First-principles data

DFT (r2SCAN) gives a C dangling bond (backed by three Si, a C adatom over a second-layer C) with P in place of the C near the interface of SiO2 on the polar faces of 4H-SiC (0.4 Å into the amorphous SiO2 from interface 1, the Si face, (0001), of 4H-SiC against SiO2) (remark: one site in one model; not checked against measurements) a passivation reaction energy (negative if exothermic) exchanging atoms with black P and graphite (Fermi level at mid-gap of 4H-SiC) of -2.48 eV.